Calculated properties

At the DFT-r2SCAN level, Ti₄MoN₂ in I4/mmm, No. 139 shows a net magnetic moment of 0.00 μB per atom.

According to DFT-r2SCAN, Hf₆Te₂S in P3̄m1, No. 164 has a net magnetic moment of 0.00 μB per atom.

At the DFT-r2SCAN level, TaW2 in P-3c1 shows a net magnetic moment of 0.00 μB per atom.

At the r2SCAN+rVV10 level, Ba₃Sn₂O₅S₂ in I4/mmm, No. 139 shows a net magnetic moment of 0.00 μB per atom.

At the DFT-r2SCAN level, Sr₂Rh₃Ir₂B₄ in Cmmm, No. 65 shows a net magnetic moment of 0.00 μB per atom.

At the r2SCAN+rVV10 level, Ag2PtRh6Ir3Sb9Te15 in P3 shows a net magnetic moment of 0.00 μB per atom.

At the DFT-r2SCAN level, CaBiTe₄ in P3̄m1, No. 164 shows a net magnetic moment of 0.00 μB per atom.

At the DFT-HSE06 level, AlZrO2N in P63/mmc shows a net magnetic moment of 0.00 μB per atom.

At the DFT-r2SCAN level, NaBiTeSe in R3m, No. 160 shows a net magnetic moment of 0.00 μB per atom.

According to DFT-r2SCAN, SrCaVMoO₆ in Pc, No. 7 has a net magnetic moment of 0.00 μB per atom.

According to r2SCAN+rVV10, NF₃ (nitrogen trifluoride) in P6₃, No. 173 has a net magnetic moment of 0.00 μB per atom.

According to r2SCAN+U, NiPtO3 in C2/m has a net magnetic moment of 0.00 μB per atom.

At the r2SCAN+rVV10 level, Sr₂Hg₂Nb₃O₁₀ in I4/mmm, No. 139 shows a net magnetic moment of 0.00 μB per atom.

At the DFT-r2SCAN level, Fe₇Ni₈Ga in I4/mmm, No. 139 shows a net magnetic moment of 1.57 μB per atom.

According to DFT-r2SCAN, LiPtRhO₄ in Imma, No. 74 has a net magnetic moment of 0.00 μB per atom.

According to DFT-r2SCAN, ZrSn₃O₈ in P2, No. 3 has a net magnetic moment of 0.00 μB per atom.